Computed values

Formula	Symmetry	Case	Method	Remark	Result	expt.
tetragonal Hf$_4$NiAs	P4/mcc	-	SevenNet-0 (machine-learned potential)	-	shear modulus (Hill average) 37.19 GPa; Young's modulus (Hill average) 102.6 GPa; elastic constant C11 174.2 GPa; elastic constant C12 127.0 GPa; elastic constant C13 112.1 GPa; elastic constant C33 238.3 GPa	-
orthorhombic WTaRe$_2$Te$_8$	Imm2	-	r²SCAN+rVV10	-	volume 26.1 Å³/atom	-
hexagonal Ta$_5$Sb	P$\bar{6}$2m	-	DFT-HSE06	doubtful: it includes the strain energy of another functional's geometry	energy relative to the P2/m structure 271.8 meV/atom	-
BaMoF6	R-3	-	EV93	doubtful: the average over energy may be far from the value at the Fermi level itself, and can even change the other way	density of states within about 0.2 eV of the Fermi level 0.991 states/eV per atom	-
rhombohedral Y$_2$AsSb	R$\bar{3}$m	-	SevenNet-l3i5 (machine-learned potential)	-	volume 27.5 Å³/atom	-
LiAuSe	Cmcm	-	HSEsol	-	theoretical smallest direct gap 2.212 eV	-
hawleyite (CdS)	-	-	TASK	-	hole mass (harmonic mean over directions) 0.438 m_e	CdS (wurtzite, P63mc): hole mass = 0.8 m_e
W₂CuYO₈	P1̄	-	evGW0@r²SCAN	-	theoretical smallest direct gap 3.125 eV	-
RbTe	Pbam	+0.8% uniaxial strain along [100]	DFT-r2SCAN	-	volume 40.5 Å³/atom	-
rhombohedral Mg$_2$InN	R$\bar{3}$m	-	DFT-PBEsol	-	volume 16.8 Å³/atom	-
trigonal WNbSeTe$_3$	P3m1	-	DFT-r2SCAN	-	theoretical band gap 0.00 eV	-
tetragonal CdAl$_2$O$_4$	P$\bar{4}$2m	-	DFT-r2SCAN	-	theoretical smallest direct gap 3.048 eV	-
orthorhombic Fe$_3$Se$_2$	Cmcm	-	DFT-PBEsol	-	volume 13.3 Å³/atom	-
rhombohedral PbRhF$_6$	R$\bar{3}$m	-	DFT-r2SCAN	-	formation energy -2.08 eV/atom	-
tetragonal CO$_2$	P4$_2$/mnm	at 2 GPa	DFT (LDA)	doubtful	hole mass (harmonic mean over directions) 1.820 m_e	-
rhombohedral Mn$_3$WO$_6$	R$\bar{3}$	-	rSCAN	not the ground state	net magnetic moment 1.50 μB/atom	-